Computed values

monoclinic Sc4Se3S2 (C2/m, No. 12), (101) surface, terminated by Sc4Se3S2 over Sc4Se3S2 by r2SCAN meta-GGA → direction-averaged surface stress (tensile positive) 0.9 N/m
hexagonal rubidium nickel tribromide (RbNiBr3) (P6_3/mmc, No. 194), (10-10) surface, terminated by RbBr over 2 Br by r2SCAN+U+rVV10 → direction-averaged surface stress (tensile positive) 0.0 N/m
monoclinic U2W3Si4 (P2_1/c, No. 14), (010) surface, terminated by UW over Si by r2SCAN meta-GGA → direction-averaged surface stress (tensile positive) 2.2 N/m
fergusonite neodymium niobate, (010) surface, terminated by 2 O over Nd by r2SCAN meta-GGA (remark: 4f levels left out) → direction-averaged surface stress (tensile positive) 1.2 N/m
U2Co2Al (P4/mbm), (100) surface, ending in half a plane of Al over Co by r2SCAN meta-GGA → direction-averaged surface stress (tensile positive) 1.9 N/m
trigonal Sc2Hf3N4 (P-3m1, No. 164), (0001) surface, terminated by Hf over N by r2SCAN meta-GGA → direction-averaged surface stress (tensile positive) 2.5 N/m
A15 V3Ir (Pm-3n), (111) surface, ending in half a plane of Ir over 3 V by r2SCAN meta-GGA → direction-averaged surface stress (tensile positive) 2.9 N/m
Ti5S8 (C2/m), (20-1) surface, ending in half a plane of Ti over 4 S by r2SCAN meta-GGA → direction-averaged surface stress (tensile positive) -0.5 N/m
tetragonal Y2RuZn4 (P4/nmm, No. 129), (110) surface, terminated by half a plane of YZn2 over Zn by r2SCAN meta-GGA → direction-averaged surface stress (tensile positive) 0.7 N/m
orthorhombic Ba2YGaTe5 (Cmc2_1, No. 36), (100) surface, terminated by Ba2YGaTe5 over Ba2YGaTe5 by r2SCAN+rVV10 → direction-averaged surface stress (tensile positive) 0.1 N/m
GdTi6Sn4 (R-3m), (10-11) surface, ending in half a plane of Gd over TiSn by r2SCAN meta-GGA → direction-averaged surface stress (tensile positive) 1.0 N/m
BiGe4Te5 (Immm), (011) surface, ending in half a plane of Te over Ge, Te and Ge by r2SCAN+rVV10 → direction-averaged surface stress (tensile positive) 0.1 N/m
tetragonal Zr3ZnIn2 (P4/mmm, No. 123), (103) surface, terminated by Zr over ZrZnIn2 by r2SCAN meta-GGA → direction-averaged surface stress (tensile positive) 1.7 N/m
hexagonal SrGaGe (P6_3/mmc, No. 194), (10-10) surface, terminated by half a plane of Sr over GaGe by r2SCAN meta-GGA → direction-averaged surface stress (tensile positive) 0.7 N/m
CsCl-type TiIr, (111) surface, terminated by half a plane of Ti over Ir by r2SCAN meta-GGA → direction-averaged surface stress (tensile positive) 2.3 N/m
hexagonal strontium digallide (SrGa2) (P6/mmm, No. 191), (10-11) surface, terminated by Ga over Sr by r2SCAN meta-GGA → direction-averaged surface stress (tensile positive) 0.3 N/m